* clean (100) surface of tungsten, one impact of a neutral 8 eV He atom, incident along the normal, on a line that passes 0.55 Å from W at the top and 1.49 Å from W 1.5 Å below the top, slab at 0 K, depths below the host's highest atom, negative above it: r2SCAN molecular dynamics (remark: one trajectory, not a mean) E$_k$(projectile) at t = 20.4 fs 6.70 eV, E$_k$(projectile) at t = 24 fs 7.13 eV, E$_k$(projectile) at t = 27.4 fs 7.40 eV, E$_k$(projectile) at t = 30.9 fs 7.51 eV, E$_k$(projectile) at t = 34.3 fs 7.55 eV